Computed values

Compound	Space group	System	Functional	Remark	Result
anatase TiO<sub>2</sub>(001) hydroxylated to 4.7 terminal OH groups/nm²	-	O atom (in C6H15O3Ti; bonded to C and Ti) of the adsorbed product of the step O-Ti(OiPr)3* + H2O → O-Ti(OH)(OiPr)2* + iPrOH (earlier: Ti(OiPr)4 binds at O-H and loses OiPr as iPrOH), adsorbed at a surface density of 0.78 × 10¹⁴ per cm²	r2SCAN ΔSCF on r2SCAN+rVV10 geometries	not checked against measurements; the real surface's full reconstruction is left out; the product may have lower forms	core-level O 1s binding-energy shift relative to O bonded to C and Ti in gaseous Ti(OiPr)4 0.29 eV; initial-state part of the O 1s shift (relative to O bonded to C and Ti in gaseous Ti(OiPr)4) 1.42 eV
SiO<sub>2</sub>-on-silicon system with (110) substrate orientation	-	O atom (bonded to 2 Si at 1.62 Å with an angle of 132°; 3.3 Å from the defect's centre; 2.5 Å into the amorphous SiO2 from the interface) at a Si dangling bond (backed by three Si, a centre of the Pb family) with added F (charge 0; 0.1 Å into the Si from the interface) in a stack	r2SCAN ΔSCF on HSE06 geometries	atoms' shifts narrowly missed their lab check; one small model of the interface	O 1s core-level shift relative to the same atom in the defect-free structure -0.07 eV
Al<sub>2</sub>O<sub>3</sub> on the As-terminated In<sub>0.5</sub>Ga<sub>0.5</sub>As(001) surface	-	added O atom (bonded to 1 H at 0.96 Å and 2 Al at 1.84 to 1.98 Å; 0.7 Å into the amorphous Al2O3 from the interface) at an As dangling bond (backed by one Al, one Ga and one In) with added OH (charge -2; 0.1 Å into the In0.5Ga0.5As from the interface) in a stack	r2SCAN ΔSCF on HSE06 geometries	atoms' shifts narrowly missed their lab check; one small model of the interface; the alloy is an ordered stand-in; the passivant doesn't stay bonded at the defect; the defect has rebonded away from its first site	O 1s core-level shift with respect to the mean binding energy in the interior of a-Al<sub>2</sub>O<sub>3</sub> without the defect -0.54 eV
amorphous multicomponent oxide with In, Ga and Zn cations in a mole ratio of 10:1:1	-	O atom (of a hydroxyl; neighbours Zn at 2.14 Å (which has 4 O), In at 2.24 Å (6 O), In at 2.38 Å (6 O); H at 0.988 Å; 0.99 Å from the defect) at interstitial H (charge -1; as a hydroxyl; nearest metals In at 2.6 Å, In at 2.6 Å, In at 2.8 Å, In at 2.9 Å and Zn at 2.9 Å)	LAK ΔSCF on r2SCAN geometries	a learned potential made the glass; metals trap two of the electrons, and in HSE06 such forms are almost never as stable as charge +1; includes a lasting rearrangement of the glass; without the cell's charged background, about 0.2 eV higher per unit of positive charge	O 1s BE shift vs. mean O BE of the defect-free film 1.27 eV
amorphous multicomponent oxide with In, Ga and Zn cations in a mole ratio of 1:3:6	-	O atom (of a hydroxyl; neighbours Zn at 2.02 Å (which has 4 O), Zn at 2.08 Å (4 O), In at 2.46 Å (5 O); H at 0.989 Å; 0.99 Å from the defect) at interstitial H (charge +1; as a hydroxyl; nearest metals Zn at 2.2 Å, Zn at 2.4 Å, Ga at 2.4 Å, In at 2.7 Å and Zn at 2.8 Å)	LAK ΔSCF on r2SCAN geometries	a learned potential made the glass; without the cell's charged background, about 0.2 eV higher per unit of positive charge	O 1s BE shift vs. mean O BE of the defect-free film 1.50 eV
amorphous Al<sub>2</sub>O<sub>3</sub> on an amorphous SiO<sub>2</sub> substrate	-	O atom (bonded to 1 Si at 1.70 Å and 2 Al at 1.78 to 1.86 Å; 4.0 Å from the defect's centre; 0.6 Å into the amorphous Al2O3 from the interface) at an O vacancy with added 2 H (charge +4; 2.4 Å into the amorphous Al2O3 from the interface) in a stack	r2SCAN ΔSCF on HSE06 geometries	atoms' shifts narrowly missed their lab check; one small model of the interface; includes a wider rearrangement of the stack; an unsure alignment; atoms move off their sites; the passivant doesn't stay bonded at the defect	O 1s core-level shift with respect to the mean binding energy in the interior of a-Al<sub>2</sub>O<sub>3</sub> without the defect 2.32 eV
amorphous Ga-Zn-O with Ga:Zn = 1:1	-	O atom (neighbours Ga at 1.88 Å (which has 4 O), Zn at 1.97 Å (4 O), Ga at 2.00 Å (6 O)), quenched structure 7, no defects	r2SCAN ΔSCF	not checked against measurements; a learned potential made the glass	O 1s BE shift vs. mean O BE of the defect-free film -0.10 eV
amorphous In-Zn-O with In:Zn = 1:3	-	O atom (neighbours Zn at 1.91 Å (which has 4 O), Zn at 1.98 Å (4 O), Zn at 2.01 Å (4 O), Zn at 2.20 Å (4 O); 2.67 Å from the defect) at interstitial H (charge -1; as H on metal; nearest metals Zn at 1.6 Å, Zn at 2.4 Å, Zn at 2.4 Å, Zn at 2.7 Å and Zn at 3.2 Å)	HSE06 ΔSCF on r2SCAN geometries	not checked against measurements; a learned potential made the glass; usually not the lowest form at this charge; includes a lasting rearrangement of the glass; without the cell's charged background, about 0.2 eV higher per unit of positive charge	O 1s BE shift vs. mean O BE of the defect-free film -0.27 eV
amorphous multicomponent oxide with In, Ga and Zn cations in a mole ratio of 2:3:1	-	O atom (of a hydroxyl; neighbours Ga at 2.05 Å (which has 6 O), Ga at 2.12 Å (5 O), In at 2.25 Å (5 O); H at 0.972 Å; 0.97 Å from the defect) at an O vacancy holding two H (charge +2; as one H on metal and a hydroxyl; the missing O was bonded to 2 In and 2 Ga; nearest metals Ga at 1.9 Å, Ga at 2.4 Å, In at 2.5 Å, In at 3.0 Å and In at 3.4 Å)	HSE06 ΔSCF on r2SCAN geometries	a learned potential made the glass; without the cell's charged background, about 0.2 eV higher per unit of positive charge	O 1s BE shift vs. mean O BE of the defect-free film 1.46 eV
amorphous HfO2 on amorphous In3GaZn2O8	-	O atom (bonded to 3 Hf at 2.13 to 2.23 Å; 2.4 Å from the defect's centre; 2.5 Å into the amorphous HfO2 from the interface) at an O vacancy (charge 0; 0.4 Å into the amorphous HfO2 from the interface) in a stack	PBEsol ΔSCF on HSE06 geometries	atoms' shifts narrowly missed their lab check; one small model of the interface	O 1s core-level shift relative to the same atom in the defect-free structure -0.07 eV; initial-state O 1s binding energy shift relative to the same atom in the defect-free structure -0.11 eV; contribution of final-state screening to the oxygen 1s XPS shift compared with the same atom without the defect 0.04 eV
clean (111) surface of palladium	-	O atom (in CO; bonded to C) of the adsorbed product of the step CoCp(CO)2 → Co(C5H5)(CO)* + CO*, adsorbed at a surface density of 0.95 × 10¹⁴ per cm²	PBEsol ΔSCF on r2SCAN+rVV10 geometries	not checked against measurements; may be in another magnetic state; the product may have lower forms	ΔE<sub>B</sub>(O 1s) + Φ(adsorbate-free surface), relative to gaseous (C5H5)Co(CO)2, O bonded to C -2.85 eV
OH/H-terminated Si<sub>0.5</sub>Ge<sub>0.5</sub>(100) (OH on Si and H on Ge of each dimer, alternating sides along the row)	-	O atom (bonded to 2 Si of the surface) of reacted N2O (split into N2 (with no bond to the surface) and O (on Si)), adsorbed at a surface density of 0.82 × 10¹⁴ per cm²	HSE06 ΔSCF on r2SCAN+rVV10 geometries	not checked against measurements; one random arrangement of the alloy; other products may be lower	O 1s binding energy shift relative to O bonded to N in gas-phase N<sub>2</sub>O -6.11 eV
Ru(0001)–amorphous SiO<sub>2</sub>–Ru(0001) junction with O added at an areal density of 1.1 nm⁻²	-	added O atom (bonded to 4 Ru at 1.91 to 1.93 Å; 3.5 Å into the electrode from the electrode's outer plane) at interstitial O (3.5 Å into the electrode from the electrode's outer plane) in a stack	LAK ΔSCF on r2SCAN geometries	atoms' shifts narrowly missed their lab check; one small model of the interface; the shift's zero is unsure by a few tenths of an eV; includes this model's interface dipole	ΔE<sub>B</sub>(O 1s) relative to the mean E<sub>B</sub> 3 to 5.5 Å from the metal in amorphous SiO<sub>2</sub> without the defect -0.95 eV
amorphous In-Zn-O with In:Zn = 1:5	-	O atom (of a hydroxyl; neighbours Zn at 2.01 Å (which has 4 O), Zn at 2.09 Å (4 O), In at 2.24 Å (5 O); H at 0.988 Å; 0.99 Å from the defect) at two interstitial H from a split H2 (charge 0; as one H on metal and a hydroxyl; the metals nearest to either H are Zn at 1.6 Å, Zn at 2.4 Å, Zn at 2.5 Å, In at 2.6 Å and In at 2.7 Å)	r2SCAN ΔSCF	a learned potential made the glass; includes a lasting rearrangement of the glass	O 1s BE shift vs. mean O BE of the defect-free film 1.44 eV
Si4O5N2 on Si(001)	-	O atom (bonded to 3 Si at 1.73 to 1.84 Å; 4.6 Å from the defect's centre; 0.7 Å into the amorphous Si4O5N2 from the interface) at an O vacancy (charge +1; spin moment 1 μB; 4.7 Å into the amorphous Si4O5N2 from the interface) in a stack	HSE06 ΔSCF	atoms' shifts narrowly missed their lab check; one small model of the interface; the mean of any spin-split line; atoms move off their sites; a bond of the stack has broken	O 1s core-level shift with respect to the mean binding energy in the interior of a-Si<sub>4</sub>O<sub>5</sub>N<sub>2</sub> without the defect 1.66 eV
amorphous Ga-Zn-O with Ga:Zn = 2:1	-	O atom (neighbours Ga at 1.87 Å (which has 4 O), Ga at 1.90 Å (4 O), Ga at 1.91 Å (4 O); 2.51 Å from the defect) at an O vacancy (charge 0; the missing O was bonded to 2 Ga and 1 Zn; nearest metals Ga at 1.6 Å, Zn at 1.8 Å, Ga at 2.3 Å, Ga at 2.5 Å and Zn at 3.4 Å)	HSE06 ΔSCF on r2SCAN geometries	not checked against measurements; a learned potential made the glass	O 1s BE shift vs. mean O BE of the defect-free film 0.87 eV
α-quartz SiO<sub>2</sub>	-	K<sub>i</sub>–Ga<sub>Si</sub> complex, charge 0, atom: O with 1 Si at 1.59 Å, 1 Ga at 1.85 Å and 1 K at 2.38 Å, 1.8 Å from the defect	r2SCAN ΔSCF	such values missed their lab check	O 1s XPS chemical shift relative to the defect-free host -1.29 eV; initial-state O 1s binding-energy shift with respect to the pristine crystal -0.87 eV; final-state term of the O 1s CLS (referenced to the defect-free bulk) -0.42 eV
amorphous Ga-Zn oxide (Ga:Zn = 1:5)	-	O atom (neighbours Zn at 1.92 Å (which has 4 O), Zn at 1.95 Å (4 O), Zn at 2.05 Å (3 O), Zn at 2.05 Å (4 O); 3.59 Å from the defect) at an O vacancy holding one H (charge -1; as H on metal; the missing O was bonded to 4 Zn; nearest metals Zn at 1.9 Å, Zn at 2.0 Å, Zn at 2.1 Å, Zn at 2.2 Å and Zn at 3.4 Å)	LAK ΔSCF on r2SCAN geometries	not checked against measurements; a learned potential made the glass; it may ionize in a larger cell; metals trap two of the electrons, and in HSE06 such forms are almost never as stable as charge +1; without the cell's charged background, about 0.2 eV higher per unit of positive charge	O 1s BE shift vs. mean O BE of the defect-free film -0.50 eV
HfZrO<sub>4</sub>	Pc	Va<sub>O</sub>–Ga<sub>Hf</sub> complex, polar orthorhombic phase, Hf and Zr in alternate (001) planes, charge -3, on the O site with 2 Hf at 2.04 to 2.14 Å and 1 Zr at 2.17 Å, atom: O with 1 Ga at 2.05 Å and 2 Zr at 2.05 to 2.06 Å, 2.1 Å from the defect	r2SCAN ΔSCF	such values missed their lab check	ΔE<sub>B</sub>(O 1s) relative to the same site in the perfect lattice -0.75 eV; ΔE<sub>B</sub>(O 1s) relative to the perfect-crystal O site average -0.97 eV; O 1s BE shift due to initial-state effects, relative to the same lattice site in the pristine bulk -0.47 eV; ΔE<sub>B</sub>(O 1s) due to final-state effects (vs. the same site in the pristine host) -0.28 eV
bare Al(111)	-	O atom (in C4H10AlO; bonded to C and Al, and to Al of the surface) of the adsorbed product of the step AlMe2(OiPr) → AlMe(OiPr)* + Me*, coverage 0.91 per nm²	PBEsol ΔSCF on r2SCAN+rVV10 geometries	not checked against measurements; the product may have lower forms	core-level O 1s binding-energy shift (relative to O bonded to C and Al in gaseous AlMe2(OiPr), after adding the adsorbate-free surface's work function) -0.47 eV
amorphous-Al<sub>2</sub>O<sub>3</sub>/bixbyite-In<sub>2</sub>O<sub>3</sub>(001) stack	-	O atom (bonded to 1 H at 0.99 Å and 2 In at 2.26 to 2.30 Å; bonded to the added H; 4.5 Å into the bixbyite In2O3 from the interface) at Mg on In's site with added H (charge 0; 3.8 Å into the bixbyite In2O3 from the interface) in a stack	HSE06 ΔSCF	atoms' shifts narrowly missed their lab check; one small model of the interface	core-level O 1s binding-energy shift (relative to the mean line inside the bixbyite In2O3 without the defect) 1.51 eV
amorphous In-Zn-O with In:Zn = 5:1	-	O atom (of a hydroxyl; neighbours Zn at 2.02 Å (which has 4 O), In at 2.19 Å (5 O), In at 2.35 Å (6 O); H at 0.988 Å; 0.99 Å from the defect) at two interstitial H from a split H2 (charge 0; as one H on metal and a hydroxyl; the metals nearest to either H are In at 1.8 Å, Zn at 2.3 Å, In at 2.6 Å, In at 2.8 Å and In at 3.2 Å)	HSE06 ΔSCF on r2SCAN geometries	a learned potential made the glass	O 1s BE shift vs. mean O BE of the defect-free film 1.08 eV
m-HfO<sub>2</sub>(010) between two W(110) contacts (5.6 extra O/nm²)	-	added O atom (bonded to 3 W at 2.07 to 2.19 Å and 2 Hf at 2.28 to 2.78 Å; 1.3 Å outside the electrode's outer plane) at interstitial O (1.3 Å outside the electrode's outer plane) in a stack	LAK ΔSCF on r2SCAN geometries	atoms' shifts narrowly missed their lab check; one small model of the interface; the shift's zero is unsure by a few tenths of an eV	ΔBE(O 1s) vs. the defect-free m-HfO<sub>2</sub>(010) mean at 3–5.5 Å from the metal -0.05 eV
a-HfO<sub>2</sub>/1L-WS<sub>2</sub> heterostructure	-	O atom (bonded to 3 Hf at 2.04 to 2.51 Å; 1.9 Å from the defect's centre; 2.8 Å into the amorphous HfO2 from the interface) at an O vacancy (charge +2; 2.1 Å into the amorphous HfO2 from the interface) in a stack	HSE06 ΔSCF on HSE06+D3(BJ) geometries	atoms' shifts narrowly missed their lab check; one small model of the interface; includes a wider rearrangement of the stack	O 1s core-level shift relative to the same atom in the defect-free structure 0.50 eV